compound, case, method, remark, XPS chemical shift of C 1s with respect to C bonded to 3 H and one Si in gaseous (dimethylamino)trimethylsilane [eV]
OH-terminated α-cristobalite SiO2(101) bearing 4.9 single Si–OH groups per square nanometer, "C atom (in C3H9O3Si; bonded to 3 H and Si; one of 2 alike) of the adsorbed product of the step O-SiMe3* + O3 → O-SiMe2(OOOMe)* (earlier: SiMe3(NMe2) binds at O-H and loses NMe2 as HNMe2), areal coverage of 0.61 per square nanometer", PBEsol ΔSCF on r2SCAN+rVV10 geometries, not checked against measurements; the product may have lower forms, 0.12